GGA-PBEsol gives SrTe₃ (space group P4/mbm, No. 127) (remark: without LO-TO splitting) an ω_max(Γ) of 155 cm^-1.
EAM (force field) gives Co₃Ag₂Ni₃ (space group P3m1, No. 156) (remark: without LO-TO splitting) an ω_max(Γ) of 303 cm^-1.
HSE predicts that diyttrium triselenide (Y₂Se₃) (space group C2/m, No. 12) (ε_biax = +3% in the (001) plane) (remark: without LO-TO splitting) has an ω_max(Γ) of 217 cm^-1.
GGA-PBEsol predicts that Z-phase NbCrN (shear strain of +3% between the [100] and [001] directions) (remark: without LO-TO splitting) has an ω_max(Γ) of 584 cm^-1.
HSE predicts that Nb₃W (space group Pm3̄n, No. 223) (remark: without LO-TO splitting) has an ω_max(Γ) of 244 cm^-1.
GGA-PBEsol gives In₃Ge (space group I4/mmm, No. 139) (remark: without LO-TO splitting) an ω_max(Γ) of 122 cm^-1.
HSE predicts that BaPtCd₃ (space group I4mm, No. 107) (keeping the BaPtIn₃ lattice) (remark: without LO-TO splitting) has an ω_max(Γ) of 148 cm^-1.
GGA-PBEsol gives Zn4S3Se (space group P-4m2) (at 4 GPa) (remark: without LO-TO splitting) an ω_max(Γ) of 345 cm^-1.
GGA-PBEsol predicts that Ba4N2HI (space group R-3m) (on the lattice of Ba4N2HBr) (remark: without LO-TO splitting) has an ω_max(Γ) of 760 cm^-1.
PET-OMAD-S (machine-learned potential) predicts that BaAs (space group P6̄m2, No. 187) (remark: without LO-TO splitting) has an ω_max(Γ) of 172 cm^-1.
MACE-MPA-0 (machine-learned potential) gives CoCu2Pd2 (space group P3m1) (at 16 GPa) (remark: without LO-TO splitting) an ω_max(Γ) of 290 cm^-1.
LDA gives Al2SnSe (space group I-42d) (remark: without LO-TO splitting) an ω_max(Γ) of 349 cm^-1.
GGA-PBEsol predicts that Pb₂Sn₂SSe₃ (space group Pmm2, No. 25) (+0.75% strain applied along the [010] axis) (remark: without LO-TO splitting) has an ω_max(Γ) of 181 cm^-1.
GGA-PBEsol gives cobalt monoaluminide (CoAl) (space group Pmmn, No. 59) (remark: without LO-TO splitting) an ω_max(Γ) of 388 cm^-1.
GGA-PBEsol predicts that Ga2PN (space group P-4m2) (remark: without LO-TO splitting) has an ω_max(Γ) of 493 cm^-1.
HSE predicts that HfTiHg (space group P4/nmm, No. 129) (keeping the HfTiAg lattice) (remark: without LO-TO splitting) has an ω_max(Γ) of 295 cm^-1.